Calculated properties

| formula | system | theory | length of the newly formed Cu–N bond in the first product [angstrom] | BO_Mayer(Cu–N) of the new bond in product 1 | Hirshfeld atomic charge of copper in product 1 [e] | length of the new hydrogen–nitrogen bond in the second reaction product [angstrom] | Mayer bond order of the new H-N bond in the second product |
|---|---|---|---|---|---|---|---|
| the gas-phase protolysis Cu(iPr-amd) + (CH3)3CNH2 → Cu((CH3)3CNH) + HiPr-amd | HiPr-amd: N,N'-diisopropylacetamidine, iPr-amd: N,N'-diisopropylacetamidinate | ωB97X-D3(BJ) | 1.83 | 0.96 | 0.35 | 1.01 | 0.98 |